r2SCAN+D3(BJ) gives an isolated sheet of S2Se4Zr3 (C2/m) (N = 3 layers) an ionization energy of 6.1 eV.